DFT results

a bilayer of GaSe-type GaInS2 (S-Ga-In-S from the bottom) on SnSe2 in AbC BaaB stacking (stacking notation starts at the bottom, capitals mark anions, common in-plane lattice imposed on the layers) was studied in DFT (LDA) (remark: not checked against measurements), where its energy relative to AbC AccA stacking equals 2.21 meV per unit cell, its interlayer spacing d (between the facing atomic planes) equals 2.912 Å, its potential step (top vacuum minus bottom vacuum) equals -358.5 mV, its rigid-layer shear (C) mode frequency equals 16.2 cm^-1 and its rigid-layer breathing mode frequency equals 26.6 cm^-1.

the 180° polarization domain wall on the (010) plane of orthorhombic Hf$_{0.250}$Zr$_{0.750}$O$_{2}$ (space group No. 29, Pca2_1) (tetragonal pattern flipped at the wall, polar layers unshifted, local structure as in the Pbca phase, one random solid-solution snapshot, N = 168 sites) was studied in HSE06 on r²SCAN+rVV10 geometries (remark: not checked against measurements), where its wall energy equals -8 mJ/m².

Within r²SCAN molecular dynamics, the recoil ejection of HfF2 from the surface of fluorinated monoclinic HfO2(-111), with 18.3 F per nm², then modified (O replaced by 2 F: 2.3 per nm²) (center-of-mass impulse on HfF$_{2}$ along the outward normal, with its Hf atom 1.52 Å below the highest atom and 5 Hf-F bonds to the substrate, cell area 1.31 nm², T = 0 K) (remark: not checked against measurements; may be off, as the trajectory didn't conserve energy well) is found to have an est. post-escape outward K.E. of HfF$_{4}$ (recoil energy 10.04 eV) of 0.45 eV.

An O atom (bonded to 1 Ga and 3 Zn at 1.84 to 2.11 Å) (the higher in coupling of 2 such) in amorphous gallium zinc oxide with an atomic Ga:Zn ratio of 1:1 (sample 7, generated by quenching, no defect introduced) was studied in HSE06 on r²SCAN geometries (remark: such values missed their lab check; a learned potential made the glass), where its oxygen-17 quadrupolar coupling C_Q equals 2.74 MHz.

Within HSE06 ΔSCF on r²SCAN+rVV10 geometries, a Cl atom (no bond to the surface; accepting 3 H bonds from O) of reacted SiCl4 (split into Cl3Si (on O) and Cl (with no bond to the surface)) on amorphous Ta2O5 with 4.7 OH per nm² (coverage 0.79 per nm²) (remark: its lab check passed, but had no case like this; one small patch, and a learned potential made the glass; the surface is metastable, as it has a lower form; other products may be lower) is found to have a Cl 2p3/2 BE (vs. E$_{vac}$ of the adsorbate-free surface, one-point calibration to experiment) of 201.50 eV.

The band of the Si-O stretch of OH bonded to Si (mixed with the motion of the slab's own bonds; bend of OH bonded to Si; the higher in wavenumber of 2 such; one mode per cell) at the reacting site after the step O-HfI3* + H → O-HfI2* + HI (earlier: HfI4 binds at O-H and loses I as HI) on α-cristobalite SiO$_{2}$(101) with a single-silanol density of 4.9 nm⁻² (in-plane cell area of 1.6 nm²) was studied in DFT-PBEsol (remark: such values missed their lab check in r2SCAN+rVV10; the product may have lower forms), where its harm. freq. equals 947 cm^-1.

the reaction Mo((CH3)3CN)2(N(CH3)2)2* → Mo((CH3)3CN)(N(CH3)2)2* + (CH3)3CN* on Mo(321) precovered with 1.8 (CH3)3CN per nm² (in-plane cell area 1.67 nm²) was studied in RPBE//rev-vdW-DF2 (remark: it may split as it lands; the reactant is unbound in this method, so this means little), where its forward barrier E$_{a}$,fwd, referenced to the adsorbed reactant equals 1.43 eV.

Within DFT-PBEsol, ZrO$_{2}$:Sc (Pca2₁, 12.5% cation-site substitution, 3.12% of O sites vacant for charge balance) ((001) film, +2% biaxial strain, one Zr$_{28}$Sc$_{4}$O$_{62}$ SQS) (remark: not checked against measurements; the polar phase is strongly distorted) is found to have a calculated bandgap (counting any defect levels) of 3.57 eV.

Interstitial H (charge 0; with a neutral H atom or a hole on O) in amorphous indium zinc oxide with an atomic In:Zn ratio of 5:1 was studied in DFT-r2SCAN (remark: not checked against measurements; a learned potential made the glass; such forms are almost never the stable ones; most sites ionize in HSE06), where its square root of the second central moment of the full In, Ga and H EPR hyperfine pattern (mean over 4 sites) equals 30.3 mT, its narrowest overall EPR linewidth (standard deviation) from In, Ga and H hyperfine interactions across 4 sites equals 21.4 mT, its highest root-mean-square width of the overall ESR hyperfine envelope from In, Ga and H nuclei among 4 sites equals 48.8 mT and its spread in overall ESR rms width from combined In, Ga and H hfs (1σ over 4 sites) equals 12.6 mT.

interstitial H in amorphous In2O3 (in cells of 150 atoms) (sample mean, E$_{F}$ at the conduction-band edge, referenced to ½H$_{2}$) was studied in DFT-HSE06 (remark: a learned potential made the glass; not checked against measurements), where its lowest defect formation energy over all sites, charge state +1 equals -1.73 eV and its defect formation energy at the lowest-energy site (q = -1, only the hydride counted for q = -1) equals 1.31 eV.

Within harmonic transition-state theory on optB88-vdW//rev-vdW-DF2, the reaction Al(iPr-amd)(CH3)2* → Al(CH3)2* + iPr-amd* on Al/Cu-terminated η2-CuAl(001) (axes b < c < a) (iPr-amd: N,N'-diisopropylacetamidinate) (remark: the same calculation in rev-vdW-DF2 missed its lab check on barriers) is found to have a decadic logarithm of the forward rate coefficient in s⁻¹ at 200 °C of 11.9, a decadic logarithm of the forward rate coefficient in s⁻¹ at 300 °C of 12.4, a decadic logarithm of the forward rate coefficient in s⁻¹ at 400 °C of 12.6, a log10 of the reverse rate constant in s⁻¹ at 300 °C, per site at unit coverages of 7.5 and a log10 of the reactive sticking probability at 300 °C of 0.0.

Ta(CH$_{3}$OH)(CH$_{3}$O)$_{4}$(NH$_{2}$)(ads) on nitrogen-terminated ε-TaN(10$\bar{1}$1) was studied in rev-vdW-DF2 (remark: some starts fell apart, so it may be short-lived), where its net adsorbate charge (Bader partitioning of the electron density) equals -0.47 e, its Δφ on adsorption at 1.96 nm² per adsorbate equals -0.63 eV and its top harmonic vibrational frequency of the adsorbed species equals 3553 cm^-1.

Within PBE0-D3(BJ)/SMD//B3LYP-D4 with 12 explicit outer waters, the ligand exchange [TiO(OH)$_{4}$]²⁻ + C$_{2}$H$_{6}$O$_{2}$ → [TiO(C$_{2}$H$_{4}$O$_{2}$)(OH)$_{2}$]²⁻ + 2 H$_{2}$O in water (ligand, in any protonation state: ethylene glycol) (remark: not checked against measurements, and ωB97M-V/SMD's mean absolute error on binding constants is 2.5 log units) is found to have a common logarithm of the reaction equilibrium constant at 25 °C of 6.1.

Within r²SCAN+rVV10 + transition-state theory with a kT/h prefactor, an O vacancy near the a-SiO$_{2}$/monolayer-MoS$_{2}$ interface (3.2 Å into the amorphous SiO2 from interface 1, total charge 0, reaction: Si-Si + H2O → Si-OH + H-Si) (remark: one path at one site in one model; an end point may not be fully relaxed; may include a change elsewhere in the stack; the reactants have a lower arrangement; not checked against measurements) is found to have a log10 of the forward rate constant (s⁻¹) from the ZPE-corrected barrier at 125 °C of 0.4 and a log10 of the forward rate constant (s⁻¹) from the ZPE-corrected barrier at 400 °C of 5.8.

An O atom (bonded to 3 Ga; 2.67 Å from the defect) at an O vacancy holding one H (charge -1; as H on metal; the missing O was bonded to 1 In and 2 Ga; nearest metals Ga at 1.4 Å, Ga at 1.6 Å, In at 2.4 Å, Ga at 2.9 Å and Ga at 3.4 Å) in amorphous indium gallium oxide with an atomic In:Ga ratio of 1:5 was studied in HSE06 on r²SCAN geometries (remark: such values missed their lab check; a learned potential made the glass; metals trap two of the electrons, and in HSE06 such forms are almost never as stable as charge +1), where its oxygen-17 quadrupolar coupling C_Q equals 5.81 MHz.

Within DFT-HSE06, defect complex of an oxygen vacancy and an added hydrogen atom near the a-Al$_{2}$O$_{3}$/a-SiO$_{2}$ heterointerface (0.5 Å deep in a-Al$_{2}$O$_{3}$, measured from interface 2) (remark: one site in one model; shallow levels aren't counted; the passivant doesn't stay bonded at the defect; includes a wider rearrangement of the stack; probably a metastable form; its depth differs with its charge) is found to have a most stable defect charge state with the Fermi energy at the amorphous Al$_{2}$O$_{3}$ valence-band edge of 3 e and a charge state of lowest formation energy at the conduction band minimum of amorphous Al$_{2}$O$_{3}$ of -1 e.